Within ωB97M-V/SMD//B3LYP-D4 with 12 explicit outer waters, the neutral complex [V(C₆H₅O₇)(H₂O)₃] in water (octahedral, triplet, ligand bound by 1 alcohol O and 2 carboxyl O, protonated at carboxyl O; ligand, in any protonation state: citrate) is found to have a combined IAO charge of all outer-sphere H2O molecules of 0.12 e. Within ωB97M-V/SMD//B3LYP-D4 with 12 explicit outer waters, [WF₂(OH)₄]²⁻(aq) (octahedral coordination, spin triplet) is found to have a combined IAO charge of all outer-sphere H2O molecules of -0.63 e. Within ωB97M-V/SMD//B3LYP-D4 with 12 explicit outer waters, aqueous [Cu(NO3)3(H2O)]²⁻ (tetrahedral, singlet, ligand bound by 3 O; ligand, in any protonation state: nitrate) is found to have a combined IAO charge of all outer-sphere H2O molecules of -0.25 e. [Hf(C₂H₃O₂)₂(OH)₄]²⁻(aq) (pentagonal bipyramidal, singlet, ligand bound by 3 carboxyl O; ligand, in any protonation state: acetate) was studied in ωB97M-V/SMD//B3LYP-D4 with 12 explicit outer waters, where its combined IAO charge of all outer-sphere H2O molecules equals -0.71 e.